Computed values

- SiC in F-43m, Mg on Si's site at the Si core of the Lomer edge dislocation, Burgers vector 1/2⟨110⟩, line along ⟨110⟩, glide plane (001), core structure: 5/7 ring, one defect per 12.3 Å of line: r²SCAN (remark: the crystal between the cell's cores is strongly sheared) shortest interatomic distance to Mg at the core in charge state -1 2.15 Å, Löwdin atomic charge of Mg at the dislocation core (defect charge state -1) 1.53 e, Hirshfeld magnetic moment of Mg at the dislocation core in charge state -1 0.05 μB, core-centre distance of the minimum-energy site, charge -1 1.7 Å, ΔV/V (Voronoi) of its most favorable site in the clean core (q = -1) 14.5 %